Simulation summary

According to one-shot HSE06 on r2SCAN+rVV10 orbitals and geometries, a free-standing α-Al2O3(0001) thin film (corundum, R-3c, 8 cation layers) (reference cell for hkl: 4.8 × 4.8 × 13.0 Å, adsorbate loading per face: 2 H2O per 20 Å²) (remark: not checked against measurements) has an energy above the bulk α polymorph (corundum, R-3c) plus free H2O at 0 K of -25.8 meV per cation.